## HfZrCN (R3m)
SCAN results
remark: doubtful: it includes the strain energy of another functional's geometry
E − E(P2/m, form 1): -6.420 meV atom⁻¹